DFT results

compound & case & theory & remark & result \\
\hline
180° domain wall on the (010) plane of Pca2_1 HfO$_2$ & with the tetragonal pattern reversed and the polar layers in register, which is locally Pbca, strained across the polar axis by 0% along a and -1.5% along b & r2SCAN & not checked against measurements & wall energy -45.5 mJ/m²; barrier for the whole wall to move one step (with oxygen crossing the cation plane) 222.9 mJ/m²; change in polarization across the wall (with oxygen crossing the cation plane) 137.4 μC/cm² \\
180° domain wall on the (11$\bar{2}$0) plane in wurtzite GaN & the armchair inversion boundary & r2SCAN+rVV10 & not checked against measurements & wall energy 398.5 mJ/m²; barrier for the whole wall to move one step 317.5 mJ/m²; field that removes the barrier for the whole wall to move at 0 K 27 MV/cm; change in polarization across the wall 268.4 μC/cm² \\
the 180° domain wall on (31-40) in wurtzite CdS & an IDB* with a kink every 3½ cells, whose step moves those kinks, at +3% biaxial strain across the polar axis & r2SCAN & not checked against measurements & wall energy 88.1 mJ/m²; barrier for the whole wall to move one step 32.5 mJ/m²; change in polarization across the wall 93.6 μC/cm² \\
the 180° domain wall on (10-10) in R3c LiTaO3 & the X wall, at +2% biaxial strain across the polar axis & LDA on r2SCAN+rVV10 geometries & not checked against measurements; the cell's two walls differ & wall energy 61.8 mJ/m²; barrier for the whole wall to move one step 10.2 mJ/m² \\
the 180° domain wall on (010) in polar orthorhombic (Pca21) Hf0.5Zr0.5O2 & with the tetragonal pattern reversed and the polar layers in register, which is locally Pbca, cations ordered in planes that alternate along a & r2SCAN+rVV10 & not checked against measurements & wall energy -30.5 mJ/m²; barrier for the whole wall to move one step (with oxygen crossing the cation plane) 208.7 mJ/m²; change in polarization across the wall (with oxygen crossing the cation plane) 134.2 μC/cm²; expansion across the wall -3 pm \\
180° domain wall on the (11$\bar{2}$0) plane in wurtzite InN & the armchair inversion boundary, at -4% biaxial strain across the polar axis & r2SCAN & not checked against measurements; one structure has almost no gap & wall energy 301.9 mJ/m²; barrier for the whole wall to move one step 316.8 mJ/m² \\
(100) boundary between ferroelectric domains with polarizations 180° apart in tetragonal Pb$_{0.667}$Sr$_{0.333}$TiO$_3$ & one random arrangement of 180 sites & LDA on r2SCAN+rVV10 geometries & not checked against measurements & wall energy 79 mJ/m² \\
180° domain wall on the (10$\bar{1}$0) plane in wurtzite Al$_{0.833}$Ga$_{0.167}$N & the zigzag inversion boundary IDB*, one random arrangement of 216 sites & LDA on r2SCAN+rVV10 geometries & not checked against measurements & wall energy 281 mJ/m²; mean barrier for the wall to move one step, held flat 545 mJ/m² \\
180° domain wall on the (100) plane of Pca2_1 ZrO$_2$ & with the tetragonal pattern reversed and the polar layers in register, strained across the polar axis by 0% along a and +3% along b & HSE06 on r2SCAN+rVV10 geometries & not checked against measurements & wall energy 345.4 mJ/m²; barrier for the whole wall to move one step (with oxygen crossing the cation plane) 22.5 mJ/m² \\
the 180° domain wall on (21-30) in wurtzite Al0.954B0.046N & an IDB* with a kink every 2½ cells, whose step moves those kinks, one random arrangement of 216 sites & r2SCAN on r2SCAN+rVV10 geometries & not checked against measurements & wall energy 244 mJ/m² \\
the 180° domain wall on (31-40) in wurtzite ZnO & an IDB* with a kink every 3½ cells, whose step moves those kinks & LDA on r2SCAN+rVV10 geometries & not checked against measurements & wall energy 209 mJ/m²; barrier for the whole wall to move one step 71.0 mJ/m² \\
(100) boundary between ferroelectric domains with polarizations 180° apart in tetragonal PbTi$_{0.667}$Zr$_{0.333}$O$_3$ & one random arrangement of 180 sites & HSE06 on r2SCAN+rVV10 geometries & not checked against measurements; the walls aren't all flat & wall energy 158 mJ/m² \\
180° domain wall on the (10$\bar{1}$0) plane in wurtzite Al$_{0.926}$Ca$_{0.037}$Hf$_{0.037}$N & the zigzag inversion boundary IDB*, one random arrangement of 216 sites & r2SCAN on r2SCAN+rVV10 geometries & not checked against measurements & wall energy 204 mJ/m²; mean barrier for the wall to move one step, held flat 487 mJ/m² \\
180° domain wall on the (11$\bar{2}$0) plane in wurtzite MgTe & the armchair inversion boundary, at -3% biaxial strain across the polar axis & LDA on r2SCAN+rVV10 geometries & not checked against measurements & wall energy 109 mJ/m²; barrier for the whole wall to move one step 107.0 mJ/m² \\
180° domain wall on the (10$\bar{1}$0) plane in wurtzite Ga$_{0.667}$In$_{0.333}$N & the zigzag inversion boundary IDB*, one random arrangement of 216 sites & LDA on r2SCAN+rVV10 geometries & not checked against measurements & wall energy 291 mJ/m²; mean barrier for the wall to move one step, held flat 552 mJ/m² \\
180° domain wall on the (31$\bar{4}$0) plane in wurtzite AlP & an IDB* with a kink every 3½ cells, whose step moves those kinks, at +3% biaxial strain across the polar axis & r2SCAN & not checked against measurements & wall energy 180.4 mJ/m²; barrier for the whole wall to move one step 105.4 mJ/m²; change in polarization across the wall 172.9 μC/cm² \\
180° domain wall on the (11$\bar{2}$0) plane in wurtzite GaP & the armchair inversion boundary, at -3% biaxial strain across the polar axis & r2SCAN+rVV10 & not checked against measurements & wall energy 381.3 mJ/m²; barrier for the whole wall to move one step 344.9 mJ/m²; change in polarization across the wall 201.4 μC/cm² \\
180° domain wall on the (31$\bar{4}$0) plane in wurtzite AlN & an IDB* with a kink every 3½ cells, whose step moves those kinks, at +1% biaxial strain across the polar axis & r2SCAN & not checked against measurements & wall energy 259.1 mJ/m²; barrier for the whole wall to move one step 133.9 mJ/m²; change in polarization across the wall 260.1 μC/cm² \\
180° domain wall on the (31$\bar{4}$0) plane in wurtzite BN & an IDB* with a kink every 3½ cells, whose step moves those kinks, at -4% biaxial strain across the polar axis & HSE06 on r2SCAN+rVV10 geometries & not checked against measurements & wall energy 1088.1 mJ/m² \\
(11$\bar{2}$0)-oriented 180° wall in LiNbO$_3$ (R3c) & the Y wall, at +2% biaxial strain across the polar axis & LDA on r2SCAN+rVV10 geometries & not checked against measurements & wall energy 105.3 mJ/m²; barrier for the whole wall to move one step 34.6 mJ/m² \\
the 180° domain wall on (11-20) in wurtzite LiI & the armchair inversion boundary, at -3% biaxial strain across the polar axis & PBEsol & not checked against measurements & wall energy 36.4 mJ/m²; barrier for the whole wall to move one step 41.4 mJ/m²; change in polarization across the wall 49.8 μC/cm² \\
180° domain wall on the (11$\bar{2}$0) plane in wurtzite Al$_{0.750}$Sc$_{0.125}$B$_{0.125}$N & the armchair inversion boundary, one random arrangement of 240 sites & LDA on r2SCAN+rVV10 geometries & not checked against measurements & wall energy 217 mJ/m²; mean barrier for the wall to move one step, held flat 165 mJ/m² \\
180° domain wall on the (10$\bar{1}$0) plane in wurtzite Ga$_{0.870}$B$_{0.130}$N & the zigzag inversion boundary IDB*, one random arrangement of 216 sites & PBEsol on r2SCAN+rVV10 geometries & not checked against measurements & wall energy 321 mJ/m²; mean barrier for the wall to move one step, held flat 592 mJ/m² \\
180° domain wall on the (10$\bar{1}$0) plane in wurtzite Ga$_{0.833}$In$_{0.167}$N & the zigzag inversion boundary IDB*, one random arrangement of 216 sites & PBEsol on r2SCAN+rVV10 geometries & not checked against measurements & wall energy 289 mJ/m²; mean barrier for the wall to move one step, held flat 529 mJ/m² \\
180° domain wall on the (100) plane of Pca2_1 Hf$_{0.75}$Zr$_{0.25}$O$_2$ & with the tetragonal pattern kept and the polar layers in register, cations ordered with one Zr in each 12-atom cell & HSE06 on r2SCAN+rVV10 geometries & not checked against measurements; the cell's two walls differ & wall energy 206.4 mJ/m²; barrier for the whole wall to move one step (with oxygen staying in its cation tetrahedron) 114.3 mJ/m² \\
(101) wall between head-to-tail 90° domains in the polar o-phase (Pca21) of Zr$_{0.75}$Hf$_{0.25}$O$_2$ & a twin that exchanges a and c, by the operation (c,-b,a), cations ordered with one Hf in each 12-atom cell & r2SCAN & not checked against measurements & wall energy 576.4 mJ/m²; barrier for the whole wall to move one step (with oxygen staying in its cation tetrahedron) 60.1 mJ/m²; change in polarization across the wall (with oxygen staying in its cation tetrahedron) 71.9 μC/cm² \\
the 180° domain wall on (10-10) in wurtzite Al0.917La0.083N & the zigzag inversion boundary IDB*, one random arrangement of 216 sites & r2SCAN on r2SCAN+rVV10 geometries & not checked against measurements & wall energy 157 mJ/m²; mean barrier for the wall to move one step, held flat 561 mJ/m² \\
180° domain wall on the (21$\bar{3}$0) plane in wurtzite Al$_{0.167}$Ga$_{0.833}$N & an IDB* with a kink every 2½ cells, whose step moves those kinks, one random arrangement of 216 sites & PBEsol on r2SCAN+rVV10 geometries & not checked against measurements & wall energy 361 mJ/m² \\
the 180° domain wall on (10-10) in wurtzite Al0.574Mg0.213Ti0.213N & the zigzag inversion boundary IDB*, one random arrangement of 216 sites & HSE06 on r2SCAN+rVV10 geometries & not checked against measurements & wall energy 179 mJ/m²; mean barrier for the wall to move one step, held flat 294 mJ/m² \\
180° domain wall on the (100) plane of Pca2_1 Hf$_{0.75}$Ce$_{0.25}$O$_2$ & with the tetragonal pattern kept and the polar layers shifted by half a cell, cations ordered with one Ce in each 12-atom cell & r2SCAN & not checked against measurements; the cell's two walls may interact & wall energy 255.5 mJ/m²; barrier for the whole wall to move one step (with oxygen staying in its cation tetrahedron) 41.2 mJ/m² \\
180° domain wall on the (11$\bar{2}$0) plane in wurtzite Al$_{0.833}$Mg$_{0.083}$Zr$_{0.083}$N & the armchair inversion boundary, one random arrangement of 240 sites & PBEsol on r2SCAN+rVV10 geometries & not checked against measurements & wall energy 251 mJ/m²; mean barrier for the wall to move one step, held flat 210 mJ/m² \\
180° domain wall on the (10$\bar{1}$0) plane in wurtzite Al$_{0.917}$Sc$_{0.083}$N & the zigzag inversion boundary IDB*, one random arrangement of 216 sites & HSE06 on r2SCAN+rVV10 geometries & not checked against measurements & wall energy 205 mJ/m²; mean barrier for the wall to move one step, held flat 507 mJ/m² \\